Computed values

Crystal & Space group & Case & Method & Result \\
\hline
PtNiSi2 & Pmn2_1 & under biaxial strain of +1.5% in the (010) plane & PBEsol & density of states within about 0.2 eV of the Fermi level 0.304 states/eV per atom; energy relative to the unstrained cell 4.457 meV/atom; mean in-plane stress, positive in tension 3.685 GPa \\
HfTiSiGe & Pmma & - & WC & volume 17 Å³/atom \\